Calculated properties

At the HSE06 with spin–orbit coupling level, free carriers (electrons) in SrP8N14 (Cmcm) shows a thermopower at 300 K for a doping level of 1e+18 cm⁻³ of -500 μV K⁻¹, a thermopower at 300 K for a doping level of 1e+19 cm⁻³ of -304 μV K⁻¹, a thermopower at 300 K for a doping level of 1e+20 cm⁻³ of -125 μV K⁻¹ and a thermopower at 300 K for a doping level of 1e+21 cm⁻³ of -35 μV K⁻¹.

At the r2SCAN+U level, TmCrO4 (I4122) shows a u_rms of Tm along c at 298 K of 0.062 angstrom, an rms displacement of Tm perpendicular to c at 298 K of 0.069 angstrom, a u_rms of Cr along c at 298 K of 0.056 angstrom, an rms displacement of Cr perpendicular to c at 298 K of 0.068 angstrom, a u_rms of O along c at 298 K of 0.082 angstrom and an rms displacement of O perpendicular to c at 298 K of 0.098 angstrom.

At the r2SCAN with spin–orbit coupling level, Cs2PbMnF6 (Fm-3m) shows a magnetocrystalline anisotropy constant of -0.030 MJ/m³ and a magnetic anisotropy ΔE of -0.036 meV per magnetic atom.

According to r2SCAN, YAl7N8 (Cm) (remark: signs depend on the cell's orientation) has a r11 of 1.18 pm/V, a r23 of -1.04 pm/V, a r42 of -1.03 pm/V, a r33 of 0.90 pm/V, a r21 of -0.18 pm/V and a r13 of 0.17 pm/V.

According to r2SCAN with HSE06 band edges, the Ti vacancy in Sr6TiO8 (Fm-3m) has a no. of unpaired electrons for defect charge +2 of 2.

At the r2SCAN level, Ir-193 Mossbauer data on Li2TiIr2ZnGa2 (P-4m2) shows a quadrupole splitting ΔE_Q of Ir of 0.50 mm/s, a principal EFG component V_zz at the Ir site of 2.83 ×10²¹ V/m² and a η_Q(Ir) of 1.

At the r2SCAN with spin–orbit coupling level, Sc2FeGa3 (P63/mmc) shows a m_orb(Sc) for M ∥ [120] of -0.006 μ_B and an orbital moment μ_L of Fe for spins parallel to the a axis of 0.059 μ_B.

At the r2SCAN with HSE06 band edges level, a F substitutional on O in NaAu(IO3)4 (P1) (site 1a at 0.85 0.34 0.55, in equilibrium with the phases into which the crystal would decompose) shows a formation energy (E_F = E_g/2) of 0.37 eV.

According to r2SCAN+rVV10, lanthanum (001) deposited on orthorhombic perovskite-type lanthanum scandate (010) has an equilibrium interface separation d_eq of 0.70 angstrom.

According to HSE06 with spin–orbit coupling, electrons in Bi3InTe6 (R3m) has a maximum PF/τ at 300 K with a Seebeck coefficient of at least 100 μV/K in magnitude of 1.4 ×10¹⁰ W/(m K² s) and a maximum PF/τ at 600 K with a Seebeck coefficient of at least 100 μV/K in magnitude of 12 ×10¹⁰ W/(m K² s).

At the HSE06 level, the W vacancy in 3R-WSe2 (remark: further charges may be stable) shows an ε(0/+) − E_v of 0.06 eV, an E_c − ε(0/+) of 1.49 eV, an ε(-/0) − E_v of 0.49 eV, an E_c − ε(-/0) of 1.05 eV, an ε(2-/-) − E_v of 0.96 eV and an E_c − ε(2-/-) of 0.58 eV.

According to r2SCAN, Ir-193 Mossbauer data on K2IrCuH6 (P-3m1) has a quadrupole splitting ΔE_Q of Ir of 0.05 mm/s, a principal EFG component V_zz at the Ir site of 0.31 ×10²¹ V/m² and a η_Q(Ir) of 0.00.

According to r2SCAN with spin–orbit coupling, positive charge carriers (holes) in La2ScInO6 (P21/c) has a thermopower at 300 K for a doping level of 1e+21 cm⁻³ of 96 μV K⁻¹.

According to r2SCAN+rVV10, Sn(SCN)2 (P-1) has a one-dimensional rms displacement of Sn atoms at 298 K of 0.170 angstrom, a one-dimensional rms displacement of C atoms at 298 K of 0.159 angstrom, a one-dimensional rms displacement of N atoms at 298 K of 0.198 angstrom and a one-dimensional rms displacement of S atoms at 298 K of 0.180 angstrom.

According to r2SCAN, PdAu4Zn3 (I4/mmm) has a principal EFG component V_zz at the Au site of -8.15 ×10²¹ V/m² and a η_Q(Au) of 0.17.

At the r2SCAN level, Co5B2P (I4/mcm) shows a hyperbolic bandwidth of 0.00 eV.

According to r2SCAN with HSE06 band edges, Ti on the La site in La2TiO5 (Pnma) (site 4c at 0.1 0.25 0.22, in the growth that favours it most) has a formation energy (E_F = E_g/2) of 0.74 eV.

At the r2SCAN level, Ba2BiF8 (Imm2) shows a Ba 5p orbital occupancy per atom of 5.9, an occupied Ba 5p band center relative to the valence band maximum of -9.54 eV, a Bi 6s orbital occupancy per atom of 1.5, an occupied Bi 6s band center relative to the valence band maximum of -7.90 eV, a Bi 6p orbital occupancy per atom of 0.9 and an occupied Bi 6p band center relative to the valence band maximum of -4.62 eV.

According to r2SCAN, HfNiPdPt (Pmmm) has a principal EFG component V_zz at the Hf site of 5.30 ×10²¹ V/m², a η_Q(Hf) of 0.17, a Hf NQCC (absolute value) of 432 MHz and a highest Hf NQR frequency of 92.3 MHz.

According to r2SCAN, KH3PO3F (P21/c) has a one-dimensional rms displacement of K atoms at 298 K of 0.161 angstrom, a one-dimensional rms displacement of H atoms at 298 K of 0.207 angstrom, a one-dimensional rms displacement of P atoms at 298 K of 0.149 angstrom, a one-dimensional rms displacement of O atoms at 298 K of 0.172 angstrom and a one-dimensional rms displacement of F atoms at 298 K of 0.209 angstrom.

At the r2SCAN with spin–orbit coupling level, K3ZnMn2F9 (P-3m1) shows an orbital magnetic moment of manganese with spins along c of 0.002 μ_B and an orbital moment μ_L of Mn for spins parallel to the a axis of 0.002 μ_B.

According to r2SCAN, Cs2LiMn(CN)6 (C2/m) has a m_e* of 4.30 m_e.

According to r2SCAN, VWIr2 (Cmmm) has a η_Q(W) of 0.03.

At the r2SCAN with spin–orbit coupling level, V2Mn4Al3 (P-3m1) shows a magnetocrystalline anisotropy constant of -0.30 MJ/m³ and a magnetic anisotropy ΔE of -0.040 meV per magnetic atom.

According to HSE06 with a spin-orbit shift, PbI2 on SiH has a theoretical bandgap of SiH of 2.907 eV and a theoretical bandgap of PbI2 of 2.450 eV.

At the r2SCAN level, ullmannite-type BiIrSe shows an Ir NQCC (absolute value) of 91.5 MHz and a highest Ir NQR frequency of 45.8 MHz.

At the r2SCAN level, Ir-193 Mossbauer data on Ca2IrPd3Sb4 (P-4m2) shows a quadrupole splitting ΔE_Q of Ir of -1.29 mm/s, a principal EFG component V_zz at the Ir site of -8.37 ×10²¹ V/m² and a η_Q(Ir) of 0.00.

According to r2SCAN with HSE06's shift, a-Ge0.15As0.3Sb0.13Te0.42 (remark: a learned potential made the glass; this method failed a lab check: Tauc gap, between like materials) has a theoretical optical band gap (Tauc) of 0.646 eV.

At the r2SCAN with HSE06 band edges level, a native In interstitial in Ba2In2O5 (Ima2) (in the growth that favours it most) (remark: further charges may be stable) shows a formation energy (E_F = E_g/2) of 0.53 eV.

At the r2SCAN level, Sr3Fe2SnO9 (P-3m1) shows a T_C of 278 K, a spin wave stiffness parameter D_sw of 45 meV Å² and an exchange stiffness A of 0.80 pJ/m.

According to HSE06 with spin–orbit coupling, positive charge carriers (holes) in Cs2PdH4 (P42/mnm) (remark: The holes are so heavy that they may hop rather than move in bands, which the calculation assumes) has a thermopower at 300 K for a doping level of 1e+18 cm⁻³ of 809 μV K⁻¹, a thermopower at 300 K for a doping level of 1e+19 cm⁻³ of 610 μV K⁻¹, a thermopower at 300 K for a doping level of 1e+20 cm⁻³ of 412 μV K⁻¹ and a thermopower at 300 K for a doping level of 1e+21 cm⁻³ of 214 μV K⁻¹.

According to r2SCAN+rVV10 shifted to the HSE06 gap, Cs5N2I4 (P2/m) has a birefringence (λ = 589 nm) of 0.142 and an E_onset (direct absorption, α = 1/μm) of 2.23 eV.